gas-phase reaction [Ga(OiPr)]2 → 2 Ga(OiPr) by CCSD(T)//PBE0-D3(BJ) (remark: not checked against measurements) -> dissociation enthalpy at 298 K 126.8 kJ/mol
the gas-phase reaction [InMe2(OiPr)]2 → 2 InMe2(OiPr) by PBE0-D3(BJ) (remark: not checked against measurements) -> dissociation enthalpy at 298 K 203.9 kJ/mol, reaction entropy at 298 K and 1 bar 223 J/(mol K)
gas-phase reaction Rh2Cl2(CO)4 → 2 RhCl(CO)2 by ωB97M-V//PBE0-D3(BJ) (remark: not checked against measurements) -> dissociation enthalpy at 298 K 247.8 kJ/mol
gas-phase reaction [Sc(nPr)3]2 → 2 Sc(nPr)3 by r2SCAN-D4//PBE0-D3(BJ) (remark: not checked against measurements) -> dissociation enthalpy at 298 K 175.6 kJ/mol
the gas-phase reaction [MgF2]2 → 2 MgF2 by ωB97M(2)//PBE0-D3(BJ) (remark: not checked against measurements) -> dissociation enthalpy at 298 K 247.2 kJ/mol
gas-phase reaction [B(NEt2)3]2 → 2 B(NEt2)3 by ωB97M-V//PBE0-D3(BJ) (remark: not checked against measurements; the dimer is a loose pair) -> dissociation enthalpy at 298 K 35.7 kJ/mol, Gibbs energy of reaction at 298 K and 1 bar -21 kJ/mol, Gibbs energy of reaction at 500 K and 1 bar -60 kJ/mol, Gibbs energy of reaction at 700 K and 1 bar -99 kJ/mol
gas-phase reaction [La(tBu)3]2 → 2 La(tBu)3 by ωB97M-V//PBE0-D3(BJ) (remark: not checked against measurements) -> dissociation enthalpy at 298 K 189.8 kJ/mol, Gibbs energy of reaction at 298 K and 1 bar 113 kJ/mol, Gibbs energy of reaction at 500 K and 1 bar 61 kJ/mol, Gibbs energy of reaction at 700 K and 1 bar 11 kJ/mol
gas-phase reaction [Ag(OEt)]2 → 2 Ag(OEt) by ωB97M-V//PBE0-D3(BJ) (remark: not checked against measurements) -> dissociation enthalpy at 298 K 183.1 kJ/mol, Gibbs energy of reaction at 298 K and 1 bar 127 kJ/mol, Gibbs energy of reaction at 500 K and 1 bar 87 kJ/mol, Gibbs energy of reaction at 700 K and 1 bar 46 kJ/mol
the gas-phase reaction [GaMe2(OAc)]2 → 2 GaMe2(OAc) by r2SCAN-D4//PBE0-D3(BJ) (remark: not checked against measurements) -> dissociation enthalpy at 298 K 78.0 kJ/mol
gas-phase reaction Mo2O4Cl4 → 2 MoO2Cl2 by optB88-vdW//PBE0-D3(BJ) (remark: not checked against measurements) -> dissociation enthalpy at 298 K 22.4 kJ/mol
gas-phase reaction [Ti(OH)4]2 → 2 Ti(OH)4 by ωB97M-V//PBE0-D3(BJ) (remark: not checked against measurements) -> dissociation enthalpy at 298 K 82.6 kJ/mol, Gibbs energy of reaction at 298 K and 1 bar 27 kJ/mol, Gibbs energy of reaction at 500 K and 1 bar -14 kJ/mol, Gibbs energy of reaction at 700 K and 1 bar -54 kJ/mol
the gas-phase reaction [FeBr2]2 → 2 FeBr2 by r2SCAN-D4//PBE0-D3(BJ) (remark: a ground state's spin is unsure) -> dissociation enthalpy at 298 K 160.2 kJ/mol
gas-phase reaction [Zr(SH)4]2 → 2 Zr(SH)4 by PBE0-D3(BJ) (remark: not checked against measurements) -> dissociation enthalpy at 298 K 148.2 kJ/mol, reaction entropy at 298 K and 1 bar 221 J/(mol K)
gas-phase reaction [Zn(NiPr2)2]2 → 2 Zn(NiPr2)2 by PBE0-D3(BJ) (remark: not checked against measurements) -> dissociation enthalpy at 298 K 81.6 kJ/mol, reaction entropy at 298 K and 1 bar 250 J/(mol K)
gas-phase reaction [InCl2(SMe)]2 → 2 InCl2(SMe) by ωB97M-V//PBE0-D3(BJ) (remark: not checked against measurements) -> dissociation enthalpy at 298 K 172.5 kJ/mol, Gibbs energy of reaction at 298 K and 1 bar 111 kJ/mol, Gibbs energy of reaction at 500 K and 1 bar 68 kJ/mol, Gibbs energy of reaction at 700 K and 1 bar 26 kJ/mol
gas-phase reaction Mo2O4F4 → 2 MoO2F2 by ωB97M-V//PBE0-D3(BJ) in PySCF (remark: not checked against measurements) -> dissociation enthalpy at 298 K 36.1 kJ/mol
gas-phase reaction [AlCl2Br]2 → 2 AlCl2Br by CCSD(T)//PBE0-D3(BJ) -> dissociation enthalpy at 298 K 124.7 kJ/mol
the gas-phase reaction Mo2O2Cl8 → 2 MoOCl4 by r2SCAN-D4//PBE0-D3(BJ) (remark: not checked against measurements) -> dissociation enthalpy at 298 K 31.9 kJ/mol
gas-phase reaction [LiCl]2 → 2 LiCl by ωB97M-V//PBE0-D3(BJ) -> dissociation enthalpy at 298 K 208.8 kJ/mol, Gibbs energy of reaction at 298 K and 1 bar 169 kJ/mol, Gibbs energy of reaction at 500 K and 1 bar 142 kJ/mol, Gibbs energy of reaction at 700 K and 1 bar 116 kJ/mol
gas-phase reaction [AlCl2(OEt)]2 → 2 AlCl2(OEt) by ωB97M-V//PBE0-D3(BJ) (remark: not checked against measurements) -> dissociation enthalpy at 298 K 298.4 kJ/mol, Gibbs energy of reaction at 298 K and 1 bar 231 kJ/mol, Gibbs energy of reaction at 500 K and 1 bar 183 kJ/mol, Gibbs energy of reaction at 700 K and 1 bar 136 kJ/mol
gas-phase reaction [Sb(OH)3]2 → 2 Sb(OH)3 by r2SCAN-D4//PBE0-D3(BJ) (remark: not checked against measurements) -> dissociation enthalpy at 298 K 69.5 kJ/mol
gas-phase reaction [ZnCl(OAc)]2 → 2 ZnCl(OAc) by ωB97M-V//PBE0-D3(BJ) (remark: not checked against measurements) -> dissociation enthalpy at 298 K 111.9 kJ/mol, Gibbs energy of reaction at 298 K and 1 bar 57 kJ/mol, Gibbs energy of reaction at 500 K and 1 bar 18 kJ/mol, Gibbs energy of reaction at 700 K and 1 bar -21 kJ/mol
gas-phase reaction [In(NHMe)3]2 → 2 In(NHMe)3 by PBE0-D3(BJ) (remark: not checked against measurements) -> dissociation enthalpy at 298 K 195.0 kJ/mol, reaction entropy at 298 K and 1 bar 213 J/(mol K)
gas-phase reaction [LaPh3]2 → 2 LaPh3 by r2SCAN-D4//PBE0-D3(BJ) (remark: not checked against measurements) -> dissociation enthalpy at 298 K 246.4 kJ/mol